compound	symmetry	system	theory	remark	result
Ag substituting for Ru at the Σ5 (310)[001] symmetric tilt grain boundary in CsCl-type RuAl	-	one solute atom per 0.84 nm²	RPBE	not checked against measurements	Rice-Wang change in the work of separation per solute atom (negative if embrittling) (solute at its most stable site on either fracture surface) -1.08 eV
dysprosium oxide	Ia-3	Dy-site B, Wyckoff 8a site, 6-fold coordinated by O, mean neighbour distance 2.28 Å	r2SCAN meta-GGA	this charge state isn't settled	Bader charge of the B atom (defect charge +4) 2.40 e; Bader charge of the B atom (defect charge +3) 2.40 e; Bader charge of the B atom (defect charge 0) 2.39 e; Bader charge of the B atom (defect charge -1) 2.39 e
bilayer of a-HfO2 on top of a-Al2O3	-	O atom (bonded to 3 Hf at 1.97 to 2.17 Å; 2.1 Å from the defect's centre; 2.2 Å into the amorphous HfO2 from the interface) at an O vacancy (charge 0; 4.1 Å into the amorphous HfO2 from the interface) in a stack	PBEsol ΔSCF on HSE06 geometries	atoms' shifts narrowly missed their lab check; one small model of the interface	core-level O 1s binding-energy shift (relative to the same atom without the defect) 0.14 eV; initial-state part of the O 1s shift (relative to the same atom without the defect) 0.20 eV; final-state (screening) part of the O 1s shift (relative to the same atom without the defect) -0.06 eV
c-silicon	-	substitutional vanadium impurity, lowest-energy configuration for each charge state	HSE06 hybrid DFT	-	relaxation volume (charge -1, Fermi level at the valence band top) 6.9 Å³; relaxation volume (charge -1, Fermi level at the conduction band bottom) 9.8 Å³; slope of the formation energy with tensile biaxial strain in the (001) plane (charge -1, Fermi level at the valence band top) -53 meV/%; slope of the formation energy with tensile strain under uniaxial stress along [110] (charge -1, Fermi level at the valence band top) -25 meV/%
amorphous InGaZnO4 of low density (4.75 g/cm³)	-	O atom (bonded to 2 In and 1 Ga; 2.42 Å from the defect) at interstitial H (charge +1; as a hydroxyl; nearest metals Zn at 2.6 Å, In at 2.6 Å, In at 2.7 Å, Ga at 3.3 Å and Ga at 3.6 Å)	HSE06 on r2SCAN geometries	such values missed their lab check; a learned potential made the glass; includes a lasting rearrangement of the glass	quadrupole coupling C_Q of ¹⁷O 3.89 MHz
antipolar Hf0.5Zr0.5O2 (orthorhombic, Pbca, No. 61) with site occupancies of 3.12% Al (cation) and 1.56% F (anion)	-	fully relaxed, single Zr16Hf15AlO63F SQS	r2SCAN meta-GGA	not checked against measurements	energy relative to the polar Pca21 phase -0.4 meV per formula unit
monoclinic hafnium oxide	P21/c	missing Hf atom, total magnetic moment 1 μB for q = -1 and 0 μB for q = -2, metastable configuration at q = -2	r2SCAN meta-GGA	one charge is never the lowest (negative U); one vibration describes it poorly; from an extrapolated curve; such values missed their lab check	Huang Rhys factor (charge -1, from the geometry of charge -2) 60
AlN(10-10) with NH2 and H coadsorbed one per site on all first-layer Al and N atoms respectively	-	band of the C-H stretch of CH3 bonded to N (the 3rd highest in wavenumber of 3 such; 2 modes per cell) at the reacting site after the step N-H* + Hf(NEtMe)4 → N-Hf(NEtMe)3* + HNEtMe, in-plane cell area of 0.9 nm²	rev-vdW-DF2	not checked against measurements; the product may have lower forms	infrared intensity (per cell, field normal to the surface) 2.3 km/mol
beta-Si3N4	P63/m	vacancy of N next to a vacancy of Si, on the N site with 3 Si neighbours at a mean 1.73 Å, net spin 3 μB at charge +2 and 2 μB at charge +1	HSE06 hybrid DFT	the same atoms are lower as another defect; the spin is unsure	transition level above valence band (+2/+1) 0.38 eV; transition level below conduction band (+2/+1) 5.39 eV
gaseous WOF4⁻	-	doublet, anion of: tetrafluorooxotungsten	ωB97X-D3(BJ)	-	Hirshfeld charge on the W atom 0.65 e; Hirshfeld charge on the O atom -0.39 e; Hirshfeld charge on each F atom -0.31 e; Hirshfeld spin population on the W atom 0.83; Hirshfeld spin population on the O atom -0.02; Hirshfeld spin population on each F atom 0.05
an O vacancy near the interface of amorphous HfO2 on amorphous InGaZnO4	-	0.0 Å into the amorphous HfO2 from interface 1, total charge +2, reaction: H in the O vacancy + H on a nearby anion → the vacancy + H2	r2SCAN meta-GGA	one path at one site in one model; may include a change elsewhere in the stack; not checked against measurements	forward barrier 1.17 eV
dissociation step *CCHC(C)CHC → *CCHCCHC + *C on the (10-11) facet of Ru	-	-	optB88-vdW//rev-vdW-DF2	not checked against measurements	reaction energy (each species adsorbed separately) -0.04 eV
gaseous Sn(CF3)	-	name: (trifluoromethyl)tin	binary-encounter-Bethe (BEB) theory on Hartree-Fock orbitals with an ωB97M-V threshold	not checked against measurements	electron-impact ionization rate coefficient (Maxwellian electrons, kT = 2 eV) 5.5e-16 m³/s; electron-impact ionization rate coefficient (Maxwellian electrons, kT = 3 eV) 2.9e-15 m³/s; electron-impact ionization rate coefficient (Maxwellian electrons, kT = 5 eV) 1.4e-14 m³/s; electron-impact ionization rate coefficient (Maxwellian electrons, kT = 10 eV) 5.8e-14 m³/s
amorphous indium-gallium oxide (1:5 In:Ga)	-	O atom (bonded to 3 Ga; 2.77 Å from the defect) at an O vacancy (charge +2; the missing O was bonded to 3 Ga; nearest metals Ga at 2.0 Å, Ga at 2.1 Å, Ga at 2.5 Å, In at 3.0 Å and Ga at 3.3 Å)	LAK on r2SCAN geometries	such values missed their lab check; a learned potential made the glass	quadrupole coupling C_Q of ¹⁷O 5.61 MHz
α-cristobalite SiO2(101) with 4.9 single silanols per nm²	-	C atom (bonded to 3 H and O; one of 4 alike) of intact adsorbed Sn(OMe)4, coverage 0.61 per nm²	r2SCAN+rVV10	-	shortest bond length C-H 1.09 Å; longest bond length C-H 1.10 Å; bond length C-O 1.43 Å; height above the adsorbate-free surface's top heavy atom 1.4 Å
Rh self-diffusion along the coincidence interface of Rh(111) with N-terminated WC-type TaN(0001)	-	16:13 surface unit cells, twist angle 13.9°, in-plane strain in TaN of 1.5% and 1.5%	DFT (PBEsol)	the same calculation in r2SCAN missed its lab check; an idealized interface	migration barrier of the Rh vacancy (along [-101]) 1.89 eV; migration barrier of the Rh vacancy (along [1-21]) 1.89 eV
gas-phase reaction GeMe(NH2)3 → GeMe(NH2)2 + NH2	-	-	a collision-limit estimate on ωB97M(2)//PBE0-D3(BJ)	not checked against measurements	log10 of an upper bound on the high-pressure rate constant in s⁻¹ (200 °C) -22.3; log10 of an upper bound on the high-pressure rate constant in s⁻¹ (300 °C) -15.1; log10 of an upper bound on the high-pressure rate constant in s⁻¹ (400 °C) -10.1
gas-phase dissociative electron attachment e⁻ + Hf(OtBu)2 → Hf(OtBu) + OtBu⁻	-	-	ωB97M-V//ωB97X-D3(BJ)	not checked against measurements	thermochemical threshold energy at 0 K 3.52 eV
pair of neutral K and V atoms in vacuum	-	lowest-lying state found, rV(r)/(Z_1Z_2) in atomic units	scalar-relativistic r2SCAN	not checked against measurements	screening function (0.2 Å apart) 0.267; screening function (0.25 Å apart) 0.212; screening function (0.3 Å apart) 0.167; screening function (0.35 Å apart) 0.133; screening function (0.4 Å apart) 0.106; screening function (0.45 Å apart) 0.0861
clean Cu(111) surface	-	surface Cu atom (bonded to 9 Cu, and to S of the adsorbate; 0.1 Å above the adsorbate-free surface's top heavy atom) beside intact adsorbed EtSH, adsorbed at a surface density of 1.14 × 10¹⁴ per cm²	r2SCAN on r2SCAN+rVV10 geometries	-	Bader charge of Cu (ground state) 0.09 e; Bader charge of Cu (with the core hole, counting its charge) 0.59 e
beta-gallium oxide	-	complex formed by H at an interstitial site and Ga-site Ca, charge 0, at a 6-fold site of Ga, C1 symmetry, local vibrational mode: the 2nd highest of 3, a bend or wag of H across its bond to O	HSE06 at r2SCAN's lattice	-	harmonic wavenumber (80-site cell, one k-point) 1324 cm-1
amorphous Ga-Zn oxide (Ga:Zn = 5:1)	-	Ga atom (bonded to 5 O; 3.98 Å from the defect) at an O vacancy holding one H (charge -1; as H on metal; the missing O was bonded to 3 Ga; nearest metals Ga at 1.5 Å, Ga at 1.7 Å, Ga at 2.1 Å, Ga at 3.2 Å and Ga at 3.4 Å)	HSE06 on r2SCAN geometries	such values missed their lab check; a learned potential made the glass; metals trap two of the electrons, and in HSE06 such forms are almost never as stable as charge +1	quadrupole coupling C_Q of ⁷¹Ga 15.5 MHz
clean Pt(111) surface	-	reaction MoCl5 → MoCl4* + Cl* at a full inhibitor layer of trimethoxy(propyl)silane (bound by Si(nPr)(OMe)3 → SiC6H15O3* + ½ H2; 1.8 per nm²), cell footprint 1.67 nm², gas pressure set to 10 Pa	transition-state theory on r2SCAN+rVV10	not checked against measurements; from a constrained structure, not a true saddle; the adsorbed precursor is ionized, so this holds only at about one per cell; the inhibitors move aside, over an unknown barrier; the product can fall back, so it assumes a further step that takes 1 s; the rate leaves out the wait in a deeper state, so may be far too fast; the top may be a constrained point on the way into the layer; with estimated vibrations	log10 of the net rate per site in s⁻¹, ignoring competing reactions (250 °C) 4.1; log10 of the net rate per site in s⁻¹, ignoring competing reactions (400 °C) 2.8; log10 of the net rate per site in s⁻¹, ignoring competing reactions (550 °C) -0.2
pair of neutral Be and F atoms in vacuum	-	most stable electronic state found, E = 0 for the dissociated atoms	scalar-relativistic CCSD(T)	not checked against measurements	interaction energy (0.25 Å apart) 569.1 eV; interaction energy (0.3 Å apart) 382.2 eV; interaction energy (0.35 Å apart) 271.1 eV; interaction energy (0.4 Å apart) 202.1 eV; interaction energy (0.45 Å apart) 157.1 eV; interaction energy (0.5 Å apart) 122.7 eV
Nb	Im-3m	free-standing 1.15 nm thick (111) film, 12 atomic layers, 300 K, current along [10-1]	r2SCAN meta-GGA	not checked against measurements; magnetic here, unlike the bulk, perhaps spuriously; functionals differ widely on its moments	ballistic conductance per width 5.12 G₀/nm; ballistic conductance per cross-sectional area 0.345 ×10¹⁵ S/m²; ratio to the bulk's ballistic conductance per area 0.187; ratio to the bulk's conductivity (at the same constant relaxation time) 0.0592; share of the ballistic conductance in the better-conducting spin channel 50 %
gaseous TaF2(NH2)	-	name: amidodifluorotantalum	B2GP-PLYP-D3(BJ)//ωB97X-D3(BJ)	not checked against measurements	vertical ionization energy 7.17 eV; adiabatic ionization energy 7.10 eV; adiabatic electron affinity 0.59 eV; anion vertical detachment energy 0.88 eV
(Y, Li) co-doped rutile TiO2 (1 Ti-site Y and 1 interstitial Li in 8 f.u.)	-	space group P1, lowest-energy configuration sampled, fully relaxed at zero pressure, a ≤ b in the parent rutile frame	DFT-LDA	not checked against measurements; the cell is polar, so this may be a frozen ferroelectric's response; undoped rutile TiO2 comes out much too soft; includes local shifts around the defects	ionic polarization from formal charges 10.6 μC/cm²
AlBr2 on Mo(111)	-	-	rev-vdW-DF2	some starts fell apart, so it may be short-lived	net Bader charge on the adsorbate -0.28 e; work function change on adsorption (one adsorbate per 1.2 nm²) 0.29 eV; highest harmonic wavenumber of the adsorbate 292 cm-1
clean W(110) surface	-	C atom (bonded to 2 O, and to 2 W of the surface) of intact adsorbed CO2, adsorbed at a surface density of 0.88 × 10¹⁴ per cm²	r2SCAN ΔSCF on r2SCAN+rVV10 geometries	its lab check passed, but had no case like this; at best metastable, as a reacted form is lower	core-level C 1s binding energy (from the Fermi level, calibrated to one measured line) 285.77 eV
zinc blende Al0.67Sc0.33N with O on 12.5% of the anion sites and compensating vacancies on 4.17% of the cation sites	-	stress-free, one quasi-random Al30Sc16N42O6 cell	r2SCAN+rVV10	not checked against measurements	energy relative to the wurtzite phase 105.9 meV per formula unit
(2×1)-reconstructed Si0.5Ge0.5(100) surface with each dimer atom capped by a single H	-	band of the Si-H stretch of SiH bonded to Ge and two Si (mixed with the Si-H stretch of SiH bonded to two Ge and Si; one mode per cell), in-plane cell area of 1.2 nm²	rev-vdW-DF2	one random arrangement of the alloy	harmonic wavenumber 2078 cm-1
wz-AlN with a cation-site Sb concentration of 4.17%	-	fully relaxed, single Al46Sb2N48 SQS	r2SCAN+rVV10	this method missed its lab check	electromechanical coupling kt² 3.2 %